Calculations on AgScW₂O₈ (space group C2/m) with hybrid DFT (HSE06) yield an enthalpy of formation of -2.20 eV atom⁻¹.

With DFT-LDA, we obtain for Y₄SnTe₃ (space group Cmmm) an enthalpy of formation of -1.33 eV atom⁻¹.

With hybrid DFT (HSE06), we obtain for Mg₅Se₄S (space group Cmc2₁) an enthalpy of formation of -1.45 eV atom⁻¹.

With DFT (r2SCAN), we obtain for Mg₂InCr₃S₈ (space group R3̄m) an enthalpy of formation of -1.18 eV atom⁻¹.

With r2SCAN+D4, we obtain for Zr₂AsTe₂ (space group R3̄m) an enthalpy of formation of -1.19 eV atom⁻¹.

Calculations on ThCr₂Si₂C (space group P4/mmm) with DFT (r2SCAN) yield an enthalpy of formation of -0.45 eV atom⁻¹.

Calculations on NbNiP₂ (space group Pnma) with DFT (r2SCAN) yield an enthalpy of formation of -0.80 eV atom⁻¹.

Calculations on MnP-type palladium monosilicide with DFT (r2SCAN) yield an enthalpy of formation of -0.51 eV atom⁻¹. In the lab, it shows a formation enthalpy of -57.8 kJ/mol.